r²SCAN+rVV10 run on B12 O25 Zn8 in No. 38 finished: calculated band gap Eg = 4.01 eV